First-principles data

aqueous-phase [Sc(H<sub>2</sub>PO<sub>4</sub>)<sub>2</sub>(H<sub>2</sub>O)<sub>4</sub>]+ (octahedral, singlet, ligand bound by 2 phosphoryl O, protonated at phosphoryl O ×4; ligand, in any protonation state: phosphate) was studied in ωB97M-V/SMD//B3LYP-D4 with no outer waters, where its minimum WBI(Sc–O_phosphoryl, ligand) equals 0.56, its greatest Sc–phosphoryl O bond order (Wiberg) to the ligand equals 0.59, its minimum Sc–water Wiberg bond order equals 0.33 and its largest Sc–water Wiberg bond order equals 0.38.